Computed values

Compound	System	Functional	Result
gaseous PtCp(OH)	name: (cyclopentadienyl)(hydroxo)platinum	ωB97M-V//ωB97X-D3(BJ)	C 2p character of the excess-electron orbital in the rearranged anion 45 %; Pt 5d character of the excess-electron orbital in the rearranged anion 43 %; O 2p character of the excess-electron orbital in the rearranged anion 10 %; RMS radius of the excess-electron orbital in the rearranged anion 2.1 Å
gaseous SiCl2(C2H4)	name: dichloro(ethylene)silicon	ωB97M-V//ωB97X-D3(BJ)	C 2p character of the excess-electron orbital in the rearranged anion 44 %; Si 3p character of the excess-electron orbital in the rearranged anion 31 %; Cl 3p character of the excess-electron orbital in the rearranged anion 8 %; Si 3s character of the excess-electron orbital in the rearranged anion 7 %; H 1s character of the excess-electron orbital in the rearranged anion 5 %; RMS radius of the excess-electron orbital in the rearranged anion 2.1 Å